| Formula | Space group | Method | Mean density of states in a window of roughly ±0.2 eV centred on E$_F$ [states/eV per atom] |
|---|---|---|---|
| hexagonal Ta$_4$Ti$_3$ | P6/mmm, hexagonal | vdW-DF-cx | 1.707 |